Simulation summary

* CdSiCS (space group P3m1), -1% uniaxial deformation along [0001]: PBE reciprocal of the direction-averaged inverse hole effective mass 0.465 m_0, strain energy Es 1.406 meV atom⁻¹, uniaxial stress (+ tensile, − compressive) -2.839 GPa
* Sc4GeTe7 (space group P-3m1): rev-vdW-DF2 reciprocal of the direction-averaged inverse hole effective mass 0.393 m_0
* ordered W0.75Mo0.25S1.75Te0.25, 2D form, in-plane strain: -2.4%, biaxial: r²SCAN (remark: doubtful) reciprocal of the direction-averaged inverse hole effective mass 8.470 m_0
* MgGeO3 ilmenite, under uniaxial strain of +1.5% in the [11-20] direction, other dimensions fixed: LDA (remark: doubtful) reciprocal of the direction-averaged inverse hole effective mass 2.005 m_0
* Sn3GeO8 (space group Cmmm), -3% uniaxial strain along [001]: PBE reciprocal of the direction-averaged inverse hole effective mass 1.522 m_0, strain energy Es 11.11 meV atom⁻¹, uniaxial stress (+ tensile, − compressive) -10.13 GPa
* SrPbTi2O6 (space group I-42m): PBE+U (remark: doubtful) reciprocal of the direction-averaged inverse hole effective mass 1.527 m_0
* Na4MoWO8 (space group F-43m): r²SCAN reciprocal of the direction-averaged inverse hole effective mass 6.932 m_0
* ordered Hf0.4Zr0.6O2 (space group I4/mmm), ε_biax = +2.25% in the (001) plane: PBE reciprocal of the direction-averaged inverse hole effective mass 0.711 m_0, strain energy Es 19.46 meV atom⁻¹, average in-plane normal stress (+ tensile, − compressive) 12.44 GPa
* Mg2ZnO3 (space group P-3m1), -0.8% uniaxial deformation along [1-100]: LDA (remark: doubtful) reciprocal of the direction-averaged inverse hole effective mass 1.174 m_0
* Zn5SSe3Te (space group Imm2), -1.5% biaxial strain in the (001) plane: LDA (remark: doubtful) reciprocal of the direction-averaged inverse hole effective mass 0.465 m_0
* Sr2InTaO6 (space group I4/m): PBEsol (remark: doubtful) reciprocal of the direction-averaged inverse hole effective mass 2.558 m_0
* Ge3SiO8 (space group C2/m): PBE+D3(BJ) reciprocal of the direction-averaged inverse hole effective mass 1.279 m_0
* PdSeO4 (space group C2/c): PBEsol reciprocal of the direction-averaged inverse hole effective mass 2.408 m_0
* zinc-blende ZnS, ε_biax = +2.4% in the (001) plane: revPBE reciprocal of the direction-averaged inverse hole effective mass 0.376 m_0; vs experimental value: unstrained ZnS (zincblende, F-43m): hole mass = 0.59 m_e (300 K)
* Sn3GeSi2N8 (space group Pm), +0.75% biaxial strain in the (100) plane: r²SCAN (remark: doubtful) reciprocal of the direction-averaged inverse hole effective mass 1.705 m_0
* Ga4AlBP6 (space group Cm): PBEsol reciprocal of the direction-averaged inverse hole effective mass 0.297 m_0
* BeZnSnGeP4 (space group I-4), [001]–[110] shear strain: +2.25%: LDA reciprocal of the direction-averaged inverse hole effective mass 0.221 m_0
* ScInGa2O6 (space group P3m1): mBJ (remark: doubtful) reciprocal of the direction-averaged inverse hole effective mass 2.207 m_0
* SnSi9 (space group I-4m2): GFN1-xTB (tight binding) reciprocal of the direction-averaged inverse hole effective mass 0.250 m_0
* Fe3InO6 (space group R3): PBE reciprocal of the direction-averaged inverse hole effective mass 2.039 m_0, highest spin moment of any atom 3.820 Bohr magnetons
* monoclinic K2SnBr6, -1.5% equibiaxial strain in (001), other strain components zero: vdW-DF-C09 (remark: doubtful) reciprocal of the direction-averaged inverse hole effective mass 3.247 m_0
* Ga5AlN6 (space group Cm), +4.5% equibiaxial strain in (100), other strain components zero: PBEsol+D3(BJ) reciprocal of the direction-averaged inverse hole effective mass 0.357 m_0
* cubic BP: GLLB-SC reciprocal of the direction-averaged inverse hole effective mass 0.282 m_0
* zinc-blende AlAs (space group F-43m): MS2 reciprocal of the direction-averaged inverse hole effective mass 0.284 m_0
* HfGeO4 (space group P-421m): PBEsol reciprocal of the direction-averaged inverse hole effective mass 1.873 m_0, G_Hill 115.7 GPa, Young's modulus (Voigt–Reuss–Hill average) 296.0 GPa, C11 288.9 GPa, C12 181.7 GPa
* Y2HfTiO7 (space group Cm), ε_biax = +1% in the (100) plane: PBE reciprocal of the direction-averaged inverse hole effective mass 1.521 m_0
* Mg3Zn3S5Se (space group P3m1): PBE reciprocal of the direction-averaged inverse hole effective mass 0.447 m_0
* α-Zr2N2S, ε_biax = +2.4% in the (11-20) plane: r²SCAN reciprocal of the direction-averaged inverse hole effective mass 0.457 m_0, strain energy Es 13.83 meV atom⁻¹, average in-plane normal stress (+ tensile, − compressive) 6.407 GPa
* ZrTiN2O (space group Cc), ε_biax = -1% in the (001) plane: PBE reciprocal of the direction-averaged inverse hole effective mass 1.576 m_0, strain energy Es 3.043 meV atom⁻¹, average in-plane normal stress (+ tensile, − compressive) -4.186 GPa
* NaMnAs (space group P4/nmm): PBE (remark: doubtful: the gap is so narrow that the bands may be inverted) reciprocal of the direction-averaged inverse hole effective mass 0.380 m_0
* ordered Mg0.5Zn0.5O (space group R3m): PBE (remark: doubtful) reciprocal of the direction-averaged inverse hole effective mass 0.737 m_0
* Na2CO3 (space group C2/m): LDA (remark: doubtful) reciprocal of the direction-averaged inverse hole effective mass 2.925 m_0